crystal, symmetry, case, theory, remark, result
PaCuO₄, I4/mcm, "neutral vacant O site, O-rich", DFT-r2SCAN, -, defect formation energy 1.3 eV
AlBeZnSi₂N₅, P1, -, DFT-r2SCAN, -, magnetization M 0.0 Bohr magnetons per atom
Pt₂OsMo₃, Pmma, (001) facet, DFT-r2SCAN, "on (001), next to Mo and Pt", r2SCAN dissociative adsorption energy of H₂O (adjacent fragments) -0.91 eV
PrGaO3, Pnma, -, DFT-HSE06, 4f levels left out, theoretical smallest valence-to-conduction band separation at the same k-point 5.57 eV; bandgap calculated with spin–orbit coupling (SOC) 5.52 eV